DFT results

compound, symmetry, functional, E_form [eV/atom]
BiAgCa, "P6₃mc, #186", LDA, -0.65